Simulation summary

- P_Si–H complex near the Si(001)/Si₃N₄ interface, 1.2 Å into the Si from interface 1: r²SCAN (remark: one site in one model; not checked against measurements) BE w.r.t. interstitial H at 8.5 Å into Si (BE > 0 if bound, EF = E_VBM of Si) 0.56 eV, binding energy with respect to the hydrogen interstitial 8.5 Å deep in the silicon (positive when bound) for a Fermi level in the middle of the silicon band gap 1.32 eV, binding energy EB in the n-type limit (EF at the Si CBM, reference: H interstitial 8.5 Å into the Si, positive means bound) 1.80 eV